Computed values

r2SCAN+rVV10 run on Nb2O5 in Pmmn, +2% uniaxial strain along [001] finished: computed VBM–CBM gap = 2.89 eV [observed: unstrained Nb2O5 (phase not stated): band gap = 3.4 eV (approximate)]
PBE+D3(BJ) run on TiMoS₄ in Pm, no. 6 finished: computed VBM–CBM gap = 0.00 eV